Simulation summary

Compound  Symmetry  System  Theory  Remark  Result
Hf4SbAsP2(11-20) surface  P-6m2, No. 187  9.3 Å thick layer  r2SCAN+SOC  -  electronic DOS in a window of about ±0.2 eV centered on the Fermi energy 0.372 states/eV per atom
Ca3Bi2Sb(10-10) surface  P6_3/mcm, No. 193  7.2 Å thick layer  r2SCAN  -  surface energy per unit area 0.62 J m-2
ZnSnSb2  I-42d  Pb substituting for Zn, 1 in 10  r2SCAN  doubtful  net magnetic moment of the simulation cell (spin only) 0.500 Bohr magnetons; maximum local spin moment 0.047 Bohr magnetons
Sr2MgAu(110) surface  P4/mmm, No. 123  10.8 Å thick layer  r2SCAN  -  average distance from each atom to its closest neighbor 3.246 Å; slab thickness between the outermost nuclei 8.381 Å; min. internuclear distance 3.117 Å
MgCdS2  Pmc2_1, No. 26  -  HSE06  -  a 4.099 Å; unit-cell parameter b 7.079 Å; c lattice constant 6.629 Å
orthorhombic tungsten diphosphide  -  -  HSE12s+SOC  -  electronic DOS in a window of about ±0.4 eV centered on the Fermi energy 0.130 states/eV per atom
Sr2Ca3Ir2  P-1, No. 2  -  r2SCAN  -  a 4.272 Å; unit-cell parameter b 6.366 Å; c lattice constant 8.661 Å; ρ_calc 5.502 g cm⁻³; average distance from each atom to its closest neighbor 2.971 Å; average bond length from Ir to its 9 closest atoms 3.160 Å
Cd5Zn3Se6Te2  R3m, No. 160  In substitutional on Zn (site 1 of 3), substituted fraction x = 1/9  HSE06  doubtful  net magnetic moment of the simulation cell (spin only) 0.500 Bohr magnetons; maximum local spin moment 0.091 Bohr magnetons